According to r²SCAN, Ba2CaMgN8 [C2, No. 5] has an average bond length from Ca to its 10 closest atoms of 2.661 Å and an average bond length from Mg to its 10 closest atoms of 2.720 Å.